Relaxed structures from a DFT study of gaseous Cu(acac)(NMe3); name: (acetylacetonato)(trimethylamine)copper

They can include metastable forms and fragments. An ion may have rearranged or come apart. Learned potentials proposed many of the starting structures.

The neutral form of Cu(acac)(NMe3) (8 C, 1 Cu, 16 H, 1 N and 2 O atoms, singlet), relaxed in ωB97X-D3(BJ):
28
pbc="F F F"
Cu -0.523 -0.707 0.236
C 2.971 -2.906 -0.412
C 2.043 -1.71 -0.326
O 0.855 -1.996 0.036
C 2.56 -0.441 -0.642
C 1.871 0.8 -0.628
C 2.651 2.047 -1.012
O 0.661 0.98 -0.326
H 3.988 -2.638 -0.727
H 2.549 -3.635 -1.122
H 3.011 -3.399 0.572
H 3.611 -0.408 -0.931
H 2.611 2.763 -0.176
H 2.157 2.524 -1.873
H 3.7 1.841 -1.263
C -2.598 0.928 -0.671
N -2.243 0.237 0.582
C -3.34 -0.645 1.004
C -1.963 1.237 1.629
H -3.497 1.558 -0.53
H -2.802 0.184 -1.454
H -1.752 1.553 -0.986
H -3.06 -1.166 1.93
H -4.268 -0.067 1.182
H -3.531 -1.395 0.225
H -1.693 0.726 2.563
H -1.119 1.862 1.309
H -2.851 1.873 1.811

The cation of Cu(acac)(NMe3) (8 C, 1 Cu, 16 H, 1 N and 2 O atoms, charge +1, doublet), relaxed in ωB97X-D3(BJ):
28
pbc="F F F"
Cu -0.403 -0.549 0.384
C 2.386 1.782 -1.607
C 1.784 0.616 -0.876
O 0.551 0.778 -0.539
C 2.553 -0.528 -0.612
C 2.093 -1.67 0.059
C 2.995 -2.844 0.291
O 0.896 -1.805 0.518
H 3.438 1.611 -1.866
H 2.302 2.683 -0.98
H 1.807 1.966 -2.526
H 3.586 -0.529 -0.955
H 2.547 -3.737 -0.171
H 3.062 -3.035 1.374
H 3.999 -2.682 -0.118
C -2.636 0.662 -0.816
N -2.123 0.365 0.544
C -3.068 -0.521 1.268
C -1.926 1.63 1.294
H -3.601 1.191 -0.749
H -2.78 -0.276 -1.37
H -1.909 1.291 -1.346
H -2.675 -0.743 2.271
H -4.049 -0.03 1.374
H -3.201 -1.459 0.71
H -1.545 1.408 2.301
H -1.2 2.256 0.759
H -2.883 2.169 1.384
